HSE06 hybrid DFT gives Cd2Zn2Se3Te (Pm) a shortest center-to-vertex distance in the Zn coordination polyhedron of 2.467 Å and a distance from zinc to the furthest atom in its first coordination sphere of 2.688 Å.
r2SCAN meta-GGA gives Zn2Sn2As3Sb (C2) a shortest center-to-vertex distance in the Zn coordination polyhedron of 2.464 Å and a distance from zinc to the furthest atom in its first coordination sphere of 2.625 Å.
r2SCAN meta-GGA predicts that Zn3PI3 (Pm) has a shortest center-to-vertex distance in the Zn coordination polyhedron of 2.295 Å and a distance from zinc to the furthest atom in its first coordination sphere of 2.314 Å.
r²SCAN+D3(BJ) predicts that ZnN6 (P21/c) has a shortest center-to-vertex distance in the Zn coordination polyhedron of 1.976 Å and a distance from zinc to the furthest atom in its first coordination sphere of 2.034 Å.
r2SCAN meta-GGA predicts that MgCdZn2TeSe3 (Cm) has a shortest center-to-vertex distance in the Zn coordination polyhedron of 2.467 Å and a distance from zinc to the furthest atom in its first coordination sphere of 2.635 Å.